Compound	Space group	Functional	Cell volume per atom [Å3/atom]
trigonal Ba3Np2PuO9	P-3m1	r2SCAN+U	17